compound & symmetry & functional & remark & result \\
\hline
TiGe3 & Cmcm & r2SCAN meta-GGA & - & E$_f$ -0.18 eV/atom \\
TaAu3 & Pm-3m & r2SCAN+rVV10 & - & calculated energy gap 0.00 eV \\
orthorhombic Sn$_2$Nb$_2$Zr$_3$Si & Cmcm & the RPA on formation and cohesion (on r2SCAN's orbitals) & from hcp Zr and white Sn & ACFDT-RPA formation energy -0.65 eV/atom \\
orthorhombic Cu$_4$CaO$_3$ & Pmma & r2SCAN meta-GGA & the magnetic order is undecided & highest magnetic moment on any atom 0.22 Bohr magnetons; energy change from FM to the most stable non-FM ordering -1 meV per magnetic atom \\